Computed values

r2SCAN gives Pb_Zr at the (0001) I2 stacking fault in Zr in P6<sub>3</sub>/mmc (remark: this method missed its lab check) a Δγ per 1% of sites (dilute random solution estimate) of -23.6 mJ/m².
r2SCAN gives Pb_Ru at the (0001) I2 stacking fault in Ru in P6<sub>3</sub>/mmc (remark: this method missed its lab check; the reference site may not be converged) a Δγ per 1% of sites (dilute random solution estimate) of -54.6 mJ/m².